First-principles data

Formula  Functional  Unit-cell parameter a [angstrom]  Crystal density [g/cc]  avg. NN distance rNN [angstrom]  Mean Sn–neighbor distance (4 nearest neighbors) [angstrom]  experiment
diamond cubic Sn  DFT (PBE)  6.635  5.399  2.873  2.873  a = 6.49 Å (grey, 293 K), density = 5.75 g/cm³ (grey tin, 293 K)